CuPt-ordered Ga0.5Al0.5As, As_{i}, in the growth that favours it most by r2SCAN with HSE06 band edges (remark: further charges may be stable) → E_f(q = +3, EF = E_VBM) 3.09 eV, E_f(q = +2, EF = E_VBM) 3.25 eV, E_f(q = +1, EF = E_VBM) 3.26 eV, E_f(q = 0, EF = E_VBM) 3.69 eV, E_f(q = -1, EF = E_VBM) 4.52 eV